DFT results

We ran DFT-PBE on tetragonal Ti2S2Te (I4_1md, no. 109) (keeping the Ga2S2Te lattice) and found that its mean distance to the nearest neighbour is 2.413 Å and its mean distance from the Ti site to its 4 nearest neighbours is 2.435 Å.